Simulation summary

formula  case  functional  remark  log10(net TOF / s⁻¹) at 150 °C, without competing reactions  log10(net TOF / s⁻¹) at 250 °C, without competing reactions  log10(net TOF / s⁻¹) at 350 °C, without competing reactions  log10(net TOF / s⁻¹) at 450 °C, without competing reactions
bare tungsten(110)  reaction SiH(NMe2)3 → SiH(NMe2)2* + NMe2* (SiH(NMe2)3 = tris(dimethylamino)silane), A = 1.13 nm², P = 10 Pa  transition-state theory on optB88-vdW//r²SCAN+rVV10  r2SCAN+rVV10 missed its lab check on sticking probabilities; with estimated vibrations  4.3  4.3  4.2  2.7